Computed values

Within r²SCAN, the monoclinic Pt₂SeTe₃ (010) surface (Cm) (6.0 Å film) (remark: doubtful: it includes the strain energy of another functional's geometry) is found to have a specific surface energy of 0.75 J/m^2. tetragonal HfSiV (P4/nmm) was studied in r²SCAN, where its density of states within about 0.4 eV of the Fermi energy equals 0.441 states/eV per atom. Within PBE, the α-quartz-type carbon dioxide (0001) surface (6.1 Å film) (remark: doubtful: it includes the strain energy of another functional's geometry) is found to have a specific surface energy of -1.15 J/m^2. A neutral N interstitial in Zr3CN2 (P-1) (24-atom cell, from the pure elements) was studied in PBE, where its formation energy E_f equals 2.54 eV. Neutral antisite Te on the Zn sublattice in tetragonal zinc telluride (ZnTe) (I-4m2) (under -1% of biaxial strain in the (001) plane, 32-atom cell, Te-rich) was studied in PET-OMat-S (machine-learned potential), where its formation energy E_f equals 1.62 eV. Within HSE06@PBE, a thin film exposing the (100) face of zirconia (ZrO₂) (about 10 Å thick, with S for the outermost O) is found to have an ionization potential (IP) of 7.20 eV. Within MACE-MPA-0+D3(BJ) (machine-learned potential), H4MgZnO4 (C2/m) is found to have a ΔEf of -1.63 eV atom⁻¹. A Ga dopant on a Si site in tetragonal CoFeLa₂Si₂ (P-4m2) (1 in 8) was studied in PET-OMat-S (machine-learned potential), where its ΔE_sub equals 0.88 eV.